Computed values

Task: estimate the DFT-LDA result for HfZr [P-6m2] (+3% biaxial strain in the (0001) plane).
Answer: volume 22 Å3/atom

Q: What does PET-OMat-S (machine-learned potential) give for PbSi3 [P3m1, trigonal]?
A: The volume is 25 Å3/atom.

Task: estimate the HSE result for ordered CuGaS1.5Te0.5 [C2, monoclinic].
Answer: volume 21 Å3/atom

Q: What does PET-MAD-S 1.6 (machine-learned potential) give for ordered Hf0.25Ti0.75Se2 [C2/m, monoclinic]?
A: The volume is 23 Å3/atom.

Task: estimate the r2SCAN+rVV10 result for ordered HgS0.25Se0.75 [P3m1, trigonal].
Answer: volume 28 Å3/atom

Q: What does PET-OMat-S (machine-learned potential) give for barium digermanate [C2/m, monoclinic]?
A: The volume is 13 Å3/atom.

Task: estimate the BLYP result for CdSn5Te6 [C2/m, monoclinic].
Answer: volume 35 Å3/atom

Q: What does SevenNet-0 (machine-learned potential) give for YAgSe2 [R-3m, rhombohedral]?
A: The volume is 24 Å3/atom.